Compound	Space group	Method	Result
TiNiSb	P4/nmm	SevenNet-l3i5 (machine-learned potential)	C44 26.24 GPa; Poisson's ratio ν<sub>H</sub> in the Hill approximation 0.373; polycrystalline longitudinal sound velocity 4.702 km/s; transverse wave speed c<sub>T</sub> in a polycrystalline solid 2.116 km/s; θ<sub>D</sub>^el 278.6 K
rhombohedral MoV<sub>2</sub>N<sub>3</sub>	R32, #155	PET-MAD-S 1.6 (machine-learned potential)	C44 224.1 GPa; Poisson's ratio ν<sub>H</sub> in the Hill approximation 0.195; polycrystalline longitudinal sound velocity 8.977 km/s; transverse wave speed c<sub>T</sub> in a polycrystalline solid 5.526 km/s; θ<sub>D</sub>^el 871.0 K
Zn6S3Se2Te	R3m	PET-OMat-S (machine-learned potential)	C44 23.96 GPa; Poisson's ratio ν<sub>H</sub> in the Hill approximation 0.290; polycrystalline longitudinal sound velocity 4.508 km/s; transverse wave speed c<sub>T</sub> in a polycrystalline solid 2.451 km/s; θ<sub>D</sub>^el 287.0 K
rhombohedral Ga<sub>5</sub>InNP<sub>4</sub>As	R3, #146	GGA-PBEsol	C44 40.48 GPa; Γ-point frequency of the computational cell's topmost phonon branch 503.5 cm^-1; ΔE<sub>mix</sub> vs. R3 In<sub>6</sub>NP<sub>4</sub>As and R3 Ga<sub>6</sub>NP<sub>4</sub>As 3.346 meV atom⁻¹; Poisson's ratio ν<sub>H</sub> in the Hill approximation 0.262; calculated Vickers hardness (empirical relation) 7.406 GPa; polycrystalline longitudinal sound velocity 5.635 km/s
Hg4SSeTe2	P3m1	GGA-PBEsol	C44 11.41 GPa; Poisson's ratio ν<sub>H</sub> in the Hill approximation 0.369; polycrystalline longitudinal sound velocity 2.846 km/s; transverse wave speed c<sub>T</sub> in a polycrystalline solid 1.296 km/s; θ<sub>D</sub>^el 138.9 K
trigonal SnInS<sub>3</sub>	P-31m, #162	rVV10	C44 1.10 GPa; Poisson's ratio ν<sub>H</sub> in the Hill approximation 0.365
tetragonal Li<sub>2</sub>SiN<sub>2</sub>	I4/mmm, #139	GGA-PBEsol	C44 -4.57 GPa
hexagonal Al<sub>3</sub>Pd<sub>2</sub>Ba	P6/mmm, #191	PET-OMAD-S (machine-learned potential)	C44 45.47 GPa; Poisson's ratio ν<sub>H</sub> in the Hill approximation 0.293; polycrystalline longitudinal sound velocity 4.794 km/s; transverse wave speed c<sub>T</sub> in a polycrystalline solid 2.593 km/s; θ<sub>D</sub>^el 319.8 K